## 1T-platinum disulfide, Ta$_\text{Pt}$, 1-in-9 replacement
HSE06 results
theoretical maximum gap around the Fermi energy: 0.765 eV
theoretical electronic gap between occupied and empty levels: 0.463 eV
total magnetization of the cell: 1 μB
highest spin magnetic moment among all atomic sites: 0.477 μB
measured: undoped PtS2 (P-3m1): band gap 0.95 eV (layer-type structure)

## SrCsSbBr$_{6}$ (space group P312, no. 149), Sb$_\text{Br}^{×}$, 27-atom supercell
vdW-DF-cx results
remark: doubtful
theoretical maximum gap around the Fermi energy: 1.252 eV

## tetragonal strontium hafnate (space group I4/mcm, no. 140)
N12 results
theoretical maximum gap around the Fermi energy: 4.113 eV
theoretical electronic gap between occupied and empty levels: 4.113 eV
measured: SrHfO3 (cubic perovskite, Pm-3m): band gap 6.1 eV

## CsHF (space group C2/m, no. 12), Cl$_\text{F}$, 1-in-8 replacement
HSE06 results
theoretical maximum gap around the Fermi energy: 5.952 eV
theoretical electronic gap between occupied and empty levels: 5.952 eV

## pyrite-type platinum diphosphide, Co$_\text{Pt}$, 1-in-8 replacement
PBEsol results
theoretical maximum gap around the Fermi energy: 0.997 eV
theoretical electronic gap between occupied and empty levels: 0.000 eV

## Zn$_{6}$HgCdTe$_{8}$ (space group Cm, no. 8), Zn$_\text{i}^{×}$, 32-atom supercell
PBEsol results
theoretical maximum gap around the Fermi energy: 0.380 eV
theoretical electronic gap between occupied and empty levels: 0.380 eV

## Zn$_{4}$Cd$_{2}$S$_{5}$Se (space group Cm, no. 8), Zn$_\text{Cd}^{×}$ (next to 4 S), 36-atom supercell
HSE06 results
theoretical maximum gap around the Fermi energy: 2.315 eV
theoretical electronic gap between occupied and empty levels: 2.315 eV

## α-tungsten(VI) oxide (space group P4/nmm, no. 129), Ir$_\text{W}$, 1-in-8 replacement
HSE06 results
remark: doubtful
theoretical maximum gap around the Fermi energy: 0.702 eV
measured: undoped WO3 (phase not stated): band gap 2.8 eV (indirect, approximate)

## La$_{2}$Cs$_{2}$SSe$_{3}$ (space group P3m1, no. 156), As$_\text{Se}$ (site 2 of 3), dopant: As, 8.33%
r2SCAN+D3(BJ)-ATM results
theoretical maximum gap around the Fermi energy: 1.779 eV
theoretical electronic gap between occupied and empty levels: 0.000 eV

## SnMg$_{2}$SiP$_{4}$ (space group I$\bar{4}$, no. 82), Pb$_\text{Sn}$, 1-in-8 replacement
MGGAC results
theoretical maximum gap around the Fermi energy: 2.244 eV
theoretical electronic gap between occupied and empty levels: 2.244 eV

## Pb$_{5}$SSe$_{4}$ (space group I4/m, no. 87), Sb$_\text{Pb}$ (next to 2 S and 4 Se), 1-in-15 replacement
PBEsol results
theoretical maximum gap around the Fermi energy: 0.228 eV
theoretical electronic gap between occupied and empty levels: 0.000 eV

## CuKH$_{2}$ (space group C2/m, no. 12)
HSE06 results
theoretical maximum gap around the Fermi energy: 2.227 eV
theoretical electronic gap between occupied and empty levels: 2.227 eV